Calculated properties

Crystal & Space group & System & Theory & Remark & Surface formation energy [J/m2] \\
\hline
VRh₂(001) surface & #62 & film thickness 15.3 Å & HSE06 hybrid DFT & doubtful: it includes the strain energy of another functional's geometry & 2.45 \\
BaIrAlO₆(11-20) surface & #149 & film thickness 5.1 Å & HSE06 hybrid DFT & doubtful: it includes the strain energy of another functional's geometry & 0.49 \\
MgNi₂P₂(100) surface & #139 & film thickness 7.6 Å & OFR2 & doubtful: it includes the strain energy of another functional's geometry & 1.16 \\
Ti4AuIn3 & P4/mmm & (110) surface, 8.3 Å film & r2SCAN meta-GGA & - & 1.41 \\
Nb4ZnSi & P4/mcc & (101) surface, 3.9 Å film & HSE06 hybrid DFT & doubtful: it includes the strain energy of another functional's geometry & 2.24 \\
Ca3Ag3AsSb2 & P-62m & (10-10) surface, 12.7 Å film & SCAN+rVV10 & - & 0.99 \\
YIr₂P₂(100) surface & #129 & film thickness 8.2 Å & r²SCAN+D3(BJ)-ATM & - & 1.52 \\
Ir₈Cu(110) surface & #139 & film thickness 17.2 Å & PET-OMAD-S (machine-learned potential) & - & 3.04 \\
BaMg₂O₃(100) surface & #71 & film thickness 3.5 Å & HSE06 hybrid DFT & - & 1.10 \\
W₇Ag(100) surface & #65 & film thickness 7.9 Å & EAM (force field) & - & 2.69 \\
La4RhIn & C2/c & (001) surface, 5.6 Å film & r2SCAN meta-GGA & - & 0.79 \\
CdZnS₂(100) surface & #33 & film thickness 10.2 Å & HISS & doubtful: it includes the strain energy of another functional's geometry & 0.44 \\